{"compound": "amorphous SiO2 with 4.1 OH per nm²", "system": "etch step (*O)2Si(OH)2 + HF(g) → (*O)2SiF(OH) + H2O(g) (HF replacing OH), at a site where one Si atom starts bonded to O at 1.60, O at 1.63, O at 1.64, O at 1.64 Å, 1.45 nm² cell", "method": "ωB97M-V//r2SCAN+rVV10", "remark": "r2SCAN+rVV10 missed its lab check on barriers; one patch of a glass that a learned potential made; one site of one small amorphous model; the surface is metastable, as it has a lower form", "activation barrier (from the adsorbed state) [eV]": 1.05}
{"compound": "amorphous indium gallium oxide with an atomic In:Ga ratio of 2:1", "system": "O atom (bonded to 2 In and 1 Ga; 3.06 Å from the defect) at interstitial H (charge +1; as a hydroxyl; nearest metals Ga at 2.5 Å, In at 2.7 Å, In at 2.8 Å, Ga at 3.1 Å and In at 3.1 Å)", "method": "DFT (r2SCAN)", "remark": "not checked against measurements; a learned potential made the glass; includes a lasting rearrangement of the glass; without the cell's charged background, about 0.2 eV higher per unit of positive charge; with the core hole its sign may differ", "initial-state O 1s binding-energy shift (relative to its element's mean in the defect-free film) [eV]": -0.16, "initial-state O 1s binding-energy shift (relative to the same atom without the defect) [eV]": 0.01}
{"compound": "SiH2I2(ads) → SiHI2(ads) + H(ads) on Si-terminated tetragonal WSi2(112), N(CH3)2-precovered at 4.0 nm⁻²", "system": "1.24 nm² cell", "method": "rev-vdW-DF2", "remark": "this method missed its lab check on clean surfaces' barriers; the barrier may be too low, as DFT didn't follow the whole path", "activation barrier from the adsorbed reactant [eV]": 0.72, "reverse activation barrier from the separately adsorbed products [eV]": 1.13, "energy of the transition state relative to the gas-phase reactant [eV]": 0.35}
{"compound": "Ge(100)-(2×1), with one H on each dimer atom", "system": "etch step (*Ge)GeH3 + *Ge-H → *Ge + *Ge + GeH4(g) (GeH4 leaving, with a neighbour's H; once the site has reacted with 2 H2), 1.28 nm² cell", "method": "r2SCAN+rVV10", "change in the cell's outward dipole (at the transition state, from the surface before the step) [e Å]": 0.16, "Hirshfeld charge of the reacting H atom (at the transition state) [e]": -0.08}
{"compound": "amorphous Ga-Zn oxide (Ga:Zn = 5:1)", "system": "O atom (bonded to 2 Ga; 2.50 Å from the defect) at an O vacancy (charge +2; the missing O was bonded to 3 Ga; nearest metals Ga at 2.0 Å, Ga at 2.1 Å, Ga at 2.7 Å, Ga at 2.7 Å and Zn at 3.2 Å)", "method": "HSE06 on r2SCAN geometries", "remark": "such values missed their lab check; a learned potential made the glass; the sign means little, as η is near 1", "quadrupole coupling C_Q of ¹⁷O [MHz]": -4.83}
{"compound": "amorphous indium zinc oxide with an atomic In:Zn ratio of 1:5", "system": "Zn atom (bonded to 4 O; 2.74 Å from the defect) at interstitial H (charge -1; as a hydroxyl; nearest metals Zn at 2.4 Å, Zn at 2.5 Å, Zn at 2.7 Å, Zn at 2.8 Å and Zn at 2.8 Å)", "method": "HSE06 on r2SCAN geometries", "remark": "such values missed their lab check; a learned potential made the glass; it may ionize in a larger cell; metals trap two of the electrons, and in HSE06 such forms are almost never as stable as charge +1", "quadrupole coupling C_Q of ⁶⁷Zn [MHz]": -26.3}
{"compound": "near-interface oxygen vacancy in the a-Al2O3/ZnO(11-20) stack", "system": "5.5 Å into the ZnO from interface 1, total charge +2, reaction: H in the O vacancy + H on a nearby anion → the vacancy + H2", "method": "hybrid DFT (HSE06)", "remark": "one path at one site in one model; the reactants have a lower arrangement; not checked against measurements", "forward barrier [eV]": 1.24, "reaction energy (final less initial state) [eV]": 0.84}
{"compound": "cubic BN (F-43m) with a 1.56% C fraction on the B sublattice (1.3×10²¹ cm⁻³)", "system": "periodic array of neutral dopants, at the undoped r2SCAN lattice, site symmetry 3m, no spin-orbit coupling", "method": "HSE06 on r2SCAN geometries", "remark": "not checked against measurements", "shift of the valence band edge on doping (aligned at the host's cores) [eV]": 0.053, "spectral weight kept by the valence band edge [%]": 84, "share of the valence band edge on C [%]": 0.6, "spin splitting of the valence band edge (minority minus majority) [eV]": 0.050, "shift of the conduction band edge on doping (aligned at the host's cores) [eV]": 0.003, "spectral weight kept by the conduction band edge [%]": 93}
{"compound": "H transfer to the surface, SiHOC(CH3)(CHC(CH3)(O))* → SiOC(CH3)(CHC(CH3)(O))* + H*, on Ir(100)", "method": "r2SCAN+rVV10//rev-vdW-DF2", "remark": "the same calculation in rev-vdW-DF2 missed its lab check; the barrier may be far too high, as the top wasn't joined to the reactant; no saddle, as the path falls straight to the products", "energy of the proposed path's top above the adsorbed reactant [eV]": 0.39}
{"compound": "ferroelectric orthorhombic Hf0.5Zr0.5O2 (space group Pca21) with 3.12% of the anion sites occupied by Se", "system": "stress-free, one quasi-random Hf16Zr16O62Se2 cell, uniform polarization reversal with oxygen crossing the cation planes, through Pbcm", "method": "r2SCAN+rVV10", "remark": "this method missed its lab check; real films switch at far lower fields", "intrinsic coercive field from the path's steepest slope (forward) [MV/cm]": 11.7, "intrinsic coercive field from the path's steepest slope (backward) [MV/cm]": 11.8}
{"compound": "GaN(10-10) with all Ga on-top sites singly occupied by NH2 and all N on-top sites by H", "system": "band of the rock of NH2 bonded to Ga (mixed with the wag of NH2 bonded to Ga and Hf; twist of NH2 bonded to Ga and Hf; the higher in wavenumber of 2 such; one mode per cell) at the reacting site after the step N-H* + HfCl4 → N-HfCl3* + HCl, 1.0 nm² cell", "method": "DFT-PBEsol", "remark": "not checked against measurements; the product may have lower forms", "infrared intensity (per cell, field normal to the surface) [km/mol]": 0.0}
{"compound": "gas-phase ion-pair formation e⁻ + GaH(NMe2) → GaH⁻ + NMe2⁺ (rearranged) + e⁻", "method": "B2GP-PLYP-D3(BJ)//ωB97X-D3(BJ)", "remark": "not checked against measurements", "thermochemical threshold energy at 0 K [eV]": 7.40}